{"compound": "MgCd₂Sn₂Te₅", "space_group": "R3̄m", "method": "revTPSS", "remark": "doubtful: it includes the strain energy of another functional's geometry", "enthalpy of formation [eV/atom]": -0.41}
{"compound": "Ir₂BC₃", "space_group": "Fmm2", "method": "SCAN+rVV10", "remark": "doubtful: it includes the strain energy of another functional's geometry", "enthalpy of formation [eV/atom]": 0.32}
{"compound": "AuPAs", "space_group": "P213", "method": "DFT (PBEsol)", "enthalpy of formation [eV/atom]": -0.02}
{"compound": "RbKZnTe", "space_group": "F-43m", "method": "AM05", "enthalpy of formation [eV/atom]": -0.44}
{"compound": "InAu₂Sb", "space_group": "P4/mmm", "method": "RPA@r2SCAN", "remark": "doubtful: it includes the strain energy of another functional's geometry", "enthalpy of formation [eV/atom]": -0.07}
{"compound": "InAlWS₆", "space_group": "P3̄1c", "method": "DFT-LDA", "remark": "doubtful: it includes the strain energy of another functional's geometry", "enthalpy of formation [eV/atom]": -0.65}
{"compound": "Ta3Ti3Ir2", "space_group": "R32", "method": "DFT-LDA", "remark": "doubtful: it includes the strain energy of another functional's geometry", "enthalpy of formation [eV/atom]": -0.56}
{"compound": "RuCo₇", "space_group": "Pmmm", "method": "GAM", "remark": "doubtful: it includes the strain energy of another functional's geometry", "enthalpy of formation [eV/atom]": 0.08}